According to DD-PBE0, an interstitial N2 molecule in amorphous In2O3 (at a site beside a void where it rests at charge 0 as an N2 molecule, with N bonded to no metal, and N bonded to In at 2.58 Å, Fermi level at the conduction band minimum, against N2 gas) (remark: a learned potential made the glass; not checked against measurements; without dispersion; one site in one model; includes a lasting rearrangement of the glass) has an E$_{form}$, charge state 0 of 1.62 eV.
At the r2SCAN+rVV10//rev-vdW-DF2 level, the SiH$_2$OH/Mo(111) adsorption system (remark: the same calculation in rev-vdW-DF2 missed its lab check) shows a ΔE$_f$ (vs. H$_2$O(g), SiH$_4$(g), H$_2$(g)) of -3.84 eV.